Simulation summary

Li₂V₆O₁₅ (space group C2/m, No. 12) / r²SCAN+U / spin polarisation of current 100 %
Y2Ni2In (space group Cmmm) / r²SCAN / bulk modulus 84 GPa
Pb₂IBrF₂ (space group P4mm, No. 99) / r²SCAN+rVV10 / distance to the next valence band 0.39 eV
ScPtSi3 (space group Cmmm) / r²SCAN / interband ε2 (3 eV) 19 / interband ε2 (5 eV) 10